Calculated properties

1. RbAlP (rubidium aluminum phosphide) (space group C2/m, No. 12), uniaxial strain ε = -1.6% along [010]: PET-OMAD-S (machine-learned potential) volume 24.9 Å³/atom
2. Sr₂RhCoSi₂ (strontium rhodium cobalt silicide) (space group P-4m2, No. 115), under biaxial strain of +1.2% in the (001) plane: PET-OMat-S (machine-learned potential) volume 23.7 Å³/atom